We ran PBEsol on ScPt5Bi2 in #139 and found that its crystal density is 14.64 g/cm³, its energy relative to the most stable decomposition products is 22 meV atom⁻¹ and its N(E_F) is 0.41 per eV per atom. We ran r2SCAN on Zr2Be2C3 in #166 and found that its crystal density is 5.35 g/cm³, its energy relative to the most stable decomposition products is 60 meV atom⁻¹, its E_coh is 6.61 eV/atom and its N(E_F) is 0.09 per eV per atom. We ran PBE0 on Ba4CaMgH12 in #164 and found that its crystal density is 3.84 g/cm³ and its energy relative to the most stable decomposition products is 33 meV atom⁻¹. We ran r2SCAN on Na6MgAl4SnO12 in #5 and found that its crystal density is 4.01 g/cm³ and its E_coh is 5.05 eV/atom. We ran r2SCAN on PtZnSn in #216 and found that its crystal density is 10.75 g/cm³, its energy relative to the most stable decomposition products is 8 meV atom⁻¹, its E_coh is 3.96 eV/atom and its N(E_F) is 0.36 per eV per atom. When Zr3Ti3Mo4Te3Se4S13 in #143 is calculated with r2SCAN, the crystal density is 4.49 g/cm³, the energy relative to the most stable decomposition products is 24 meV atom⁻¹, the E_coh is 4.86 eV/atom and the N(E_F) is 0.04 per eV per atom. We ran r2SCAN on GdY2Sc3O6(O2)3 in #1 and found that its crystal density is 5.18 g/cm³, its energy relative to the most stable decomposition products is 62 meV atom⁻¹ and its E_coh is 6.38 eV/atom. We ran r2SCAN on Li4Sr2CaSi2N6 in #12 and found that its crystal density is 3.49 g/cm³, its energy relative to the most stable decomposition products is 39 meV atom⁻¹ and its E_coh is 4.40 eV/atom. We ran r2SCAN on BiAlCl4 in R3 and found that its crystal density is 2.62 g/cm³, its energy relative to the most stable decomposition products is 35 meV atom⁻¹ and its E_coh is 3.26 eV/atom. We ran r2SCAN on SrIrIn4 in #51 and found that its crystal density is 8.44 g/cm³, its energy relative to the most stable decomposition products is -23 meV atom⁻¹, its E_coh is 3.57 eV/atom and its N(E_F) is 0.23 per eV per atom. We ran r2SCAN on Ni2Ga3 in #8 and found that its crystal density is 7.98 g/cm³, its energy relative to the most stable decomposition products is 61 meV atom⁻¹, its E_coh is 3.93 eV/atom and its N(E_F) is 0.33 per eV per atom. When Sc2ZrCo3Si3 in #62 is calculated with r2SCAN, the crystal density is 5.56 g/cm³, the energy relative to the most stable decomposition products is -1 meV atom⁻¹, the E_coh is 5.46 eV/atom and the N(E_F) is 0.31 per eV per atom. We ran r2SCAN on RhB8 in P-3m1 and found that its crystal density is 4.64 g/cm³, its energy relative to the most stable decomposition products is 224 meV atom⁻¹, its E_coh is 5.98 eV/atom and its N(E_F) is 0.19 per eV per atom. When ZnAlAsS in Cc is calculated with r2SCAN, the crystal density is 3.91 g/cm³, the energy relative to the most stable decomposition products is 24 meV atom⁻¹ and the E_coh is 3.49 eV/atom. When Mg11Cd5In2Se18 in P1 (no spin) is calculated with HSEsol, the crystal density is 4.26 g/cm³. We ran r2SCAN on Al10Si2O19 in Pm and found that its crystal density is 3.02 g/cm³, its energy relative to the most stable decomposition products is 75 meV atom⁻¹ and its E_coh is 6.38 eV/atom. In experiments on Al5SiO9.5 (alloy, mullite, Pbam), the density is 3.1 g/cm³ (single crystal, 298 K). We ran r²SCAN+U on zinc orthovanadate in #212 and found that its crystal density is 4.91 g/cm³ and its energy relative to the most stable decomposition products is 14 meV atom⁻¹. In the lab, Zn3V2O8 (Cmce) shows a density of 5 g/cm³. When KLaHf2Au4Ga4 in #187 is calculated with r²SCAN+rVV10, the crystal density is 10.30 g/cm³, the energy relative to the most stable decomposition products is 24 meV atom⁻¹, the E_coh is 4.41 eV/atom and the N(E_F) is 0.47 per eV per atom. We ran r2SCAN on Ti3WC4 in #65 and found that its crystal density is 7.70 g/cm³, its energy relative to the most stable decomposition products is 23 meV atom⁻¹, its E_coh is 7.34 eV/atom and its N(E_F) is 0.32 per eV per atom. We ran r2SCAN on Ba12HfO8(O2)6 in #139 and found that its crystal density is 5.94 g/cm³, its energy relative to the most stable decomposition products is 37 meV atom⁻¹ and its E_coh is 5.15 eV/atom. When Mg5Zn11O(OH)15F15 in P1 is calculated with r2SCAN, the crystal density is 4.09 g/cm³, the energy relative to the most stable decomposition products is 50 meV atom⁻¹ and the E_coh is 3.94 eV/atom. We ran r2SCAN on Ca2U2O7 in #227 and found that its crystal density is 6.65 g/cm³, its energy relative to the most stable decomposition products is 97 meV atom⁻¹ and its E_coh is 6.65 eV/atom. When Mn4SnBi3 in #194 is calculated with r²SCAN+rVV10, the crystal density is 8.72 g/cm³, the energy relative to the most stable decomposition products is 22 meV atom⁻¹, the E_coh is 3.16 eV/atom and the N(E_F) is 0.32 per eV per atom. We ran r2SCAN on PtHg2 in #123 and found that its crystal density is 14.78 g/cm³, its energy relative to the most stable decomposition products is 19 meV atom⁻¹, its E_coh is 2.31 eV/atom and its N(E_F) is 0.30 per eV per atom. As measured, it has a density of 15.6 g/cm³ (PtHg2 type, tetragonal, calculated from lattice parameters). We ran r²SCAN+rVV10 on silver indium telluride in #33 and found that its crystal density is 5.91 g/cm³, its energy relative to the most stable decomposition products is 5 meV atom⁻¹ and its E_coh is 3.01 eV/atom. As measured, AgInTe2 (I-42d) has a cohesive energy of 2.68 eV per atom (heat of atomization). As measured, AgInTe2 (chalcopyrite, I-42d) has a density of 6.05 g/cm³ (298 K). When Ba3(O2)4 in #11 is calculated with r2SCAN, the crystal density is 4.70 g/cm³, the energy relative to the most stable decomposition products is 40 meV atom⁻¹ and the E_coh is 4.30 eV/atom. We ran r2SCAN on Y2TaAlC2 in #194 and found that its crystal density is 6.63 g/cm³, its energy relative to the most stable decomposition products is 100 meV atom⁻¹, its E_coh is 6.34 eV/atom and its N(E_F) is 0.48 per eV per atom. When Ni3BeSi2 in #164 is calculated with r2SCAN, the crystal density is 6.57 g/cm³, the energy relative to the most stable decomposition products is 46 meV atom⁻¹, the E_coh is 4.98 eV/atom and the N(E_F) is 0.29 per eV per atom. We ran r2SCAN on Co2MnGe in Fm-3m and found that its crystal density is 8.87 g/cm³, its energy relative to the most stable decomposition products is -44 meV atom⁻¹, its E_coh is 4.41 eV/atom and its N(E_F) is 0.31 per eV per atom. We ran r²SCAN+rVV10 on Sr2CuGa2As3 in #187 and found that its crystal density is 5.34 g/cm³, its energy relative to the most stable decomposition products is 21 meV atom⁻¹ and its E_coh is 3.74 eV/atom. When tetraindium triselenide in #58 is calculated with r²SCAN+rVV10, the crystal density is 5.96 g/cm³, the energy relative to the most stable decomposition products is 9 meV atom⁻¹ and the E_coh is 3.22 eV/atom. We ran r²SCAN+rVV10 on Li2Ba2AgAsTe2 in #164 and found that its crystal density is 5.14 g/cm³, its energy relative to the most stable decomposition products is 27 meV atom⁻¹ and its E_coh is 3.68 eV/atom.